First-principles data

Compound & System & Method & Remark & Result \\
\hline
hydroxylated α-cristobalite SiO2(101) (single silanols, 4.9 OH/nm²) & band of the Si-O stretch of OH bonded to Hf and Si (one mode per cell) at the reacting site after the step Ge-O-H* + HfCl4 → Ge-O-HfCl3* + HCl (earlier: GeCl4 binds at O-H and loses Cl as HCl, then H2O replaces the grafted group's Cl with OH, releasing HCl (three times)), computational cell 1.6 nm² in area & GGA-PBEsol & not checked against measurements; the product may have lower forms; less sure, as it couples to atoms that were held; rough, from few k-points & infrared intensity (per cell, summed over both in-plane directions) 480 km/mol \\
otherwise H-covered Si(110) & band of the twist of SiH2 bonded to Ge and Si (mixed with the rock of SiH3 bonded to Si; one mode per cell) at the reacting site after the step Si2H6(g) → Si2H5* + H* (at two bonded surface atoms (bare Si and bare Ge)), 1.3 nm² cell & GGA-PBEsol & not checked against measurements; the product may have lower forms; rough, from few k-points & infrared intensity (per cell, summed over both in-plane directions) 4.3 km/mol \\
clean Ru(0001) & band of the in-plane vibration of H bonded to three Ru (the higher in wavenumber of 2 such; one mode per cell) at the reacting site before the step NMe2* + H* → HNMe2 (earlier: HNMe2 dissociates at a bond to H), computational cell 1.0 nm² in area & r2SCAN+rVV10 & not checked against measurements & infrared intensity (per cell, field normal to the surface) 0.2 km/mol \\
β-Si3N4(10-10) covered with NH2 (4.5 nm⁻²) and NH (4.5 nm⁻²) & band of the symmetric N-C stretch of CH3 bonded to N (3 modes per cell) at the reacting site after the step N-H* + Hf(NMe2)4 → N-Hf(NMe2)3* + HNMe2, computational cell 1.3 nm² in area & GGA-PBEsol & not checked against measurements; the product may have lower forms & infrared intensity (per cell, field normal to the surface) 150 km/mol \\
clean Ir(111) & band of the antisymmetric C-H stretch of CH3 bonded to N (the highest in wavenumber of 3 such; one mode per cell) at the reacting site after the step Hf(NMe2)4 → Hf(NMe2)3* + NMe2*, computational cell 1.0 nm² in area & GGA-PBEsol & not checked against measurements; the product may have lower forms & infrared intensity (per cell, field normal to the surface) 0.4 km/mol \\
amorphous InGaZnO4 with 6.9 OH per nm² & band of the bend of OH bonded to Ga and In (mixed with the bend of OH bonded to Ga; the lower in wavenumber of 2 such; one mode per cell) at the reacting site after the step O-AlCl2* + H2O → O-AlCl(OH)* + HCl (earlier: AlCl3 monomer binds at O-H and loses Cl as HCl), 1.2 nm² cell & rev-vdW-DF2 & not checked against measurements; one small patch, and a learned potential made the glass; the product may have lower forms & infrared intensity (per cell, field normal to the surface) 0.2 km/mol \\
hydroxyl-covered monoclinic HfO2(001) with 7.6 bridged OH groups per nm² & band of the antisymmetric Hf-O stretch of O bonded to three Hf (the highest in wavenumber of 3 such; one mode per cell) at the reacting site before the step O-H* + (O)2HfCl2* → (O)3HfCl* + HCl (earlier: HfCl4 binds at O-H and loses Cl as HCl, then the grafted group loses Cl as HCl to another O-H; one surface proton had also moved), computational cell 1.1 nm² in area & GGA-PBEsol & not checked against measurements & infrared intensity (per cell, field normal to the surface) 84 km/mol \\